Computed values

formula, symmetry, system, method, remark, result
In4AlPAs4, I-4m2, "Zn_In (next to 2 As and 2 P), 1 of 12 replaced", vdW-DF2, doubtful: it includes the strain energy of another functional's geometry, substitutional energy 0.30 eV
(001)-oriented BiGaO3 surface, P2_1/c, 7.5 Å slab, DFT-PBEsol, -, specific surface energy 0.44 J/m2